First-principles data

r2SCAN+U run on LiCo(SO4)2 (C2/m, monoclinic), element: Li finished: energy above hull after full Li removal = 78 meV atom⁻¹